{"compound": "amorphous indium-gallium oxide (1:1 In:Ga)", "system": "O atom (bonded to 1 In and 2 Ga at 1.80 to 2.18 Å), defect-free quenched configuration #6", "method": "r2SCAN", "remark": "such values missed their lab check; a learned potential made the glass", "quadrupole coupling C_Q of ¹⁷O [MHz]": 5.27, "field-gradient asymmetry η": 0.72}
{"compound": "In₂O₃ in the amorphous state", "system": "O atom (bonded to 3 In; 2.70 Å from the defect) at an O vacancy holding one H (charge +1; as H on metal; the missing O was bonded to 4 In; nearest metals In at 2.2 Å, In at 2.3 Å, In at 2.3 Å, In at 2.6 Å and In at 3.9 Å)", "method": "HSE06 on r2SCAN geometries", "remark": "such values missed their lab check; a learned potential made the glass", "quadrupole coupling C_Q of ¹⁷O [MHz]": 3.85}
{"compound": "non-crystalline In–Ga–Zn oxide with [In]:[Ga]:[Zn] = 2:1:3", "system": "O atom (bonded to 1 In and 3 Zn; 2.76 Å from the defect) at two interstitial H from a split H2 (charge 0; as one H on metal and a hydroxyl; the metals nearest to either H are Zn at 1.7 Å, Zn at 1.8 Å, Zn at 2.2 Å, In at 2.6 Å and In at 2.8 Å)", "method": "HSE06 on r2SCAN geometries", "remark": "such values missed their lab check; a learned potential made the glass", "quadrupole coupling C_Q of ¹⁷O [MHz]": -2.16}
{"compound": "amorphous In-Ga-Zn oxide (In:Ga:Zn = 2:1:1)", "system": "O atom (bonded to 1 In, 1 Ga and 2 Zn; 3.17 Å from the defect) at an O vacancy holding one H (charge +1; as H on metal; the missing O was bonded to 1 In and 2 Ga; nearest metals Ga at 1.7 Å, Ga at 2.2 Å, In at 2.3 Å, In at 3.0 Å and Zn at 3.4 Å)", "method": "LAK on r2SCAN geometries", "remark": "such values missed their lab check; a learned potential made the glass", "quadrupole coupling C_Q of ¹⁷O [MHz]": 3.27}
{"compound": "non-crystalline In–Ga–Zn oxide with [In]:[Ga]:[Zn] = 2:1:2", "system": "O atom (bonded to 2 In and 2 Zn; 3.09 Å from the defect) at interstitial H (charge -1; as H on metal; nearest metals In at 1.8 Å, In at 2.2 Å, Ga at 2.7 Å, Zn at 2.8 Å and Ga at 2.9 Å)", "method": "r2SCAN", "remark": "such values missed their lab check; a learned potential made the glass; usually not the lowest form at this charge", "quadrupole coupling C_Q of ¹⁷O [MHz]": -1.71, "field-gradient asymmetry η": 0.49}
{"compound": "non-crystalline In–Ga–Zn oxide with [In]:[Ga]:[Zn] = 10:1:1", "system": "O atom (bonded to 3 In and 1 Ga; to 2 In and 1 Ga without the defect; 2.65 Å from the defect) at interstitial H (charge -1; as a hydroxyl; nearest metals Ga at 2.4 Å, In at 2.6 Å, In at 2.7 Å, In at 2.7 Å and In at 3.2 Å)", "method": "HSE06 on r2SCAN geometries", "remark": "such values missed their lab check; a learned potential made the glass; metals trap two of the electrons, and in HSE06 such forms are almost never as stable as charge +1; includes a lasting rearrangement of the glass", "quadrupole coupling C_Q of ¹⁷O [MHz]": 3.15}
{"compound": "amorphous indium-zinc oxide (1:1 In:Zn)", "system": "O atom (bonded to 1 In and 3 Zn; 3.26 Å from the defect) at interstitial H (charge -1; as a hydroxyl; nearest metals Zn at 2.3 Å, Zn at 2.5 Å, In at 2.8 Å, Zn at 3.3 Å and In at 3.3 Å)", "method": "r2SCAN", "remark": "such values missed their lab check; a learned potential made the glass; it may ionize in a larger cell; metals trap two of the electrons, and in HSE06 such forms are almost never as stable as charge +1; the sign means little, as η is near 1", "quadrupole coupling C_Q of ¹⁷O [MHz]": -1.83, "field-gradient asymmetry η": 0.90}
{"compound": "amorphous gallium-zinc oxide (1:1 Ga:Zn)", "system": "O atom (bonded to 2 Ga and 1 Zn; 3.19 Å from the defect) at interstitial H (charge +1; as a hydroxyl; nearest metals Ga at 2.4 Å, Ga at 2.5 Å, Ga at 2.6 Å, Zn at 2.9 Å and Zn at 3.1 Å)", "method": "r2SCAN", "remark": "such values missed their lab check; a learned potential made the glass; includes a lasting rearrangement of the glass; the sign means little, as η is near 1", "quadrupole coupling C_Q of ¹⁷O [MHz]": 4.30, "field-gradient asymmetry η": 0.99}
{"compound": "amorphous indium-zinc oxide (5:1 In:Zn)", "system": "O atom (bonded to 2 In and 2 Zn at 2.05 to 2.18 Å), defect-free quenched configuration #6", "method": "HSE06 on r2SCAN geometries", "remark": "such values missed their lab check; a learned potential made the glass", "quadrupole coupling C_Q of ¹⁷O [MHz]": -1.95}
{"compound": "amorphous indium-zinc oxide (2:1 In:Zn)", "system": "O atom (bonded to 3 In and 1 Zn; 3.17 Å from the defect) at an O vacancy (charge 0; the missing O was bonded to 3 In and 1 Zn; nearest metals In at 1.6 Å, Zn at 1.8 Å, In at 2.0 Å, In at 2.9 Å and In at 3.7 Å)", "method": "r2SCAN", "remark": "such values missed their lab check; a learned potential made the glass; includes a lasting rearrangement of the glass", "quadrupole coupling C_Q of ¹⁷O [MHz]": -2.26, "field-gradient asymmetry η": 0.39}
{"compound": "amorphous gallium-zinc oxide (1:2 Ga:Zn)", "system": "O atom (bonded to 1 Ga and 3 Zn; 3.89 Å from the defect) at an O vacancy (charge 0; the missing O was bonded to 1 Ga and 3 Zn; nearest metals Ga at 1.4 Å, Zn at 2.0 Å, Zn at 2.4 Å, Zn at 2.5 Å and Ga at 3.4 Å)", "method": "LAK on r2SCAN geometries", "remark": "such values missed their lab check; a learned potential made the glass; includes a lasting rearrangement of the glass", "quadrupole coupling C_Q of ¹⁷O [MHz]": -2.06}
{"compound": "non-crystalline In–Ga–Zn oxide with [In]:[Ga]:[Zn] = 1:3:2", "system": "O atom (bonded to 1 In and 2 Ga; 2.70 Å from the defect) at an O vacancy (charge 0; the missing O was bonded to 3 Ga; nearest metals Ga at 1.6 Å, Ga at 2.5 Å, Zn at 2.6 Å, Ga at 2.6 Å and Ga at 3.3 Å)", "method": "r2SCAN", "remark": "such values missed their lab check; a learned potential made the glass; the sign means little, as η is near 1", "quadrupole coupling C_Q of ¹⁷O [MHz]": -3.38, "field-gradient asymmetry η": 0.92}
{"compound": "non-crystalline In–Ga–Zn oxide with [In]:[Ga]:[Zn] = 3:2:1", "system": "O atom (bonded to 1 In, 2 Ga and 1 Zn; to 1 In and 2 Ga without the defect; 3.34 Å from the defect) at an O vacancy (charge +2; the missing O was bonded to 1 In, 1 Ga and 1 Zn; nearest metals Ga at 2.1 Å, Zn at 2.1 Å, In at 2.2 Å, Ga at 3.1 Å and Ga at 3.3 Å)", "method": "HSE06 on r2SCAN geometries", "remark": "such values missed their lab check; a learned potential made the glass", "quadrupole coupling C_Q of ¹⁷O [MHz]": 2.37}
{"compound": "amorphous gallium-zinc oxide (2:1 Ga:Zn)", "system": "O atom (bonded to 2 Ga at 1.79 Å), defect-free quenched configuration #7", "method": "r2SCAN", "remark": "such values missed their lab check; a learned potential made the glass", "quadrupole coupling C_Q of ¹⁷O [MHz]": -5.15, "field-gradient asymmetry η": 0.65}
{"compound": "amorphous indium-gallium oxide (2:1 In:Ga)", "system": "O atom (bonded to 2 In and 1 Ga; 2.86 Å from the defect) at interstitial H (charge +1; as a hydroxyl; nearest metals Ga at 2.2 Å, Ga at 2.5 Å, In at 2.7 Å, In at 2.8 Å and Ga at 2.8 Å)", "method": "HSE06 on r2SCAN geometries", "remark": "such values missed their lab check; a learned potential made the glass", "quadrupole coupling C_Q of ¹⁷O [MHz]": 3.58}
{"compound": "non-crystalline In–Ga–Zn oxide with [In]:[Ga]:[Zn] = 2:3:1", "system": "O atom (bonded to 1 Ga and 2 Zn; 3.57 Å from the defect) at an O vacancy holding one H (charge -1; as H on metal; the missing O was bonded to 2 In and 1 Ga; nearest metals In at 1.6 Å, Ga at 2.4 Å, In at 2.4 Å, Ga at 2.8 Å and Zn at 3.1 Å)", "method": "r2SCAN", "remark": "such values missed their lab check; a learned potential made the glass; metals trap two of the electrons, and in HSE06 such forms are almost never as stable as charge +1", "quadrupole coupling C_Q of ¹⁷O [MHz]": 4.67, "field-gradient asymmetry η": 0.57}